| compound | symmetry | system | theory | remark | isotropic ⁷³Ge hyperfine coupling a [MHz] | axial ⁷³Ge hyperfine coupling b (A∥ = a + 2b) [MHz] |
|---|---|---|---|---|---|---|
| diamond-cubic germanium | Fd$\bar{3}$m, #227 | $\mathrm{F_{i}}$-$\mathrm{Va_{Ge}}$ complex, at the measured lattice, charge 0, spin 1/2, about Cs symmetry, nucleus: Ge with 4 Ge at 2.43 to 2.45 Å, 2.43 Å from the atom with the most spin | DD-PBE0 on HSE06 geometries | sensitive to the k-mesh; the isotropic part lacks core polarization | -9.59 | -2.34 |